Compound, Space group, Case, Theory, Result, observed
Al2GaYN4, Pmmm, -, GGA-PBEsol, density 5.391 g/cm³; mean distance to the nearest neighbour 2.107 Å; lattice constant a 3.045 Å; lattice constant b 4.484 Å; lattice constant c 6.059 Å; mean distance from the Ga site to its 6 nearest neighbours 2.109 Å, -
β-lanthanum, -, -, GGA-PBEsol, density 6.910 g/cm³; mean distance to the nearest neighbour 3.614 Å; lattice constant a 5.111 Å; mean distance from the La site to its 12 nearest neighbours 3.614 Å, "density = 6.19 g/cm³ (β (fcc, A1), phase stable above 310 C), a = 5.304 Å (β (fcc, A1), phase stable above 310 C)"
PbC5, P3m1, -, r²SCAN, density 7.596 g/cm³; mean distance to the nearest neighbour 1.688 Å; lattice constant a 2.713 Å; lattice constant c 9.166 Å; mean distance from the Pb site to its 4 nearest neighbours 2.653 Å, -
Sn2PbBaO6, P4/mmm, "67% unlike-species pairs, P4/mmm ordering", GGA-PBE, density 7.835 g/cm³; mean distance to the nearest neighbour 2.250 Å, -
MgZn5As4, P-42m, -, GGA-PBE, density 5.025 g/cm³; mean distance to the nearest neighbour 2.575 Å; lattice constant a 6.019 Å; lattice constant c 5.936 Å; mean distance from the Zn site to its 4 nearest neighbours 2.585 Å, -
PbHgSSe, R3m, -, rev-vdW-DF2, density 6.692 g/cm³; mean distance to the nearest neighbour 2.703 Å; lattice constant a 4.265 Å; lattice constant c 24.52 Å; mean distance from the Hg site to its 4 nearest neighbours 2.623 Å, -
Mg4PBr5, P-62m, -, GGA-PBE, density 3.010 g/cm³; mean distance to the nearest neighbour 2.580 Å; lattice constant a 7.844 Å; lattice constant c 5.463 Å; mean distance from the Br site to its 3 nearest neighbours 2.699 Å, -
cadmium chloride, P6_3mc, -, PBE+D3(BJ), density 4.051 g/cm³; mean distance to the nearest neighbour 2.652 Å; lattice constant a 3.855 Å; lattice constant c 11.68 Å; mean distance from the Cl site to its 3 nearest neighbours 2.652 Å, "CdCl2 (hexagonal, R-3m): density = 4.047 g/cm³ (298 K)"